zircon-type thulium orthovanadate(100) was studied in r²SCAN (remark: 4f levels left out), where its ionization potential equals 7.66 eV. Within r²SCAN, Mg3HgS4(010) (space group Pmn21) is found to have an ionization potential of 6.60 eV. Within r2SCAN+U, Mn3Ta2O8(100) (space group I41/a) is found to have an ionization potential of 5.12 eV. AgGa3P2Se2(001) (space group P-4m2) was studied in r²SCAN, where its ionization potential equals 5.10 eV. Within r²SCAN, Hf3SnO8(-112) (space group P-1) is found to have an ionization potential of 6.77 eV. orthorhombic dicadmium stannate(010) was studied in r²SCAN, where its ionization potential equals 6.01 eV. Within r²SCAN, CsK2Sc(PO4)2(0001) (space group P-3m1) is found to have an ionization potential of 5.29 eV. defect spinel Zn2Ti3O8(110) was studied in r²SCAN, where its ionization potential equals 7.94 eV. Cd2ZnTe3(100) (space group Imm2) was studied in r2SCAN+rVV10, where its ionization potential equals 5.47 eV. The (010) surface of CdZn2O3 (space group Cc) was studied in r²SCAN, where its ionization potential equals 5.69 eV. Within r²SCAN, KNaLaNbO5(001) (space group P4/nmm) is found to have an ionization potential of 4.56 eV. Within r2SCAN+rVV10, HgCd4Te5(120) (space group I-4) is found to have an ionization potential of 5.41 eV.